zinc-blende GaAs (space group F-43m), Be on Ga's site next to a vacancy of As, charge +1, spin 1/2, about Cs symmetry, nucleus: As with 4 Ga at 2.45 to 2.47 Å, 2.45 Å from the atom with the most spin by DD-PBE0 on HSE06 geometries (remark: this charge is never the stable one) -> quadrupole coupling eQVzz/h of ⁷⁵As 22.1 MHz, net spin on the atom (in its Voronoi cell) 0.047 electrons